[r²SCAN+rVV10] amorphous HfO2 with 6.7 OH per nm², reaction C6H15OSi* + H2O → C6H16OSi + OH* at a full inhibitor layer of butyl(dimethylamino)dimethylsilane (bound by SiMe2(nBu)(NMe2) + H* → SiC6H15* + C2H7N; 2.5 per nm²), 1.19 nm² cell (remark: one patch of a glass that a learned potential made; other bonds change too): length of the new O-Hf bond in the product = 2.01 Å